| formula | space group | system | functional | remark | result |
|---|---|---|---|---|---|
| [Co(NH<sub>2</sub>OH)<sub>3</sub>(H<sub>2</sub>O)<sub>3</sub>]²⁺(aq) | - | octahedral, quartet, ligand bound by 1 O on N and 2 amine N, protonated at O on N ×2 and amine N; ligand, in any protonation state: hydroxylamine | B3LYP-D4/C-PCM with no outer waters | - | O–H distance for the bond involving the most positive hydrogen atom 0.971 angstrom; ZPVE 536.0 kJ mol⁻¹; number of atoms directly bonded to the cobalt atom 6 |
| wurtzite GaN | P63mc | In on Ga's site next to a vacancy of Ga, charge -2, spin 1/2, about Cs symmetry, nucleus: N with 2 Ga at 1.90 Å and 1 In at 2.07 Å, with the most spin | HSE06 | - | smallest-magnitude principal value of the ¹⁴N hyperfine tensor 1.68 MHz; ¹⁴N A-tensor eigenvalue of intermediate magnitude 2.32 MHz; principal ¹⁴N hyperfine coupling constant of largest magnitude 116 MHz; core polarisation term of the ¹⁴N isotropic HFCC -38.8 MHz |
| gaseous TiMeF3 | - | name: trifluoro(methyl)titanium | G0W0@ωB97X-D3(BJ)//ωB97X-D3(BJ) | not checked against measurements | binding energy of occupied level 7 counted down from the HOMO, degenerate levels counted once 16.3 eV; binding energy of occupied level 8 counted down from the HOMO, degenerate levels counted once 22.7 eV; binding energy of occupied level 9 counted down from the HOMO, degenerate levels counted once 36.2 eV |
| rearranged form of amorphous Si3N4 with NH2 and NH, then modified (added HCl: 6.9 per nm²) | - | recoil ejection of SiCl2 from the surface, kick along the outward normal to the group SiCl2 as a whole, which has 2 Si-N bonds to the surface and whose Si lies 4.09 Å below the highest atom, 1.16 nm² cell at 0 K, one trajectory after a recoil of 28.07 eV, the departing fragment being the kicked atoms with any ligands that hung on them, less any that have broken away | r2SCAN molecular dynamics | a learned potential made the glass | maximum force holding the departing fragment back 7.37 eV/Å; Δz of the departing fragment at the maximum restoring force 0.95 angstrom |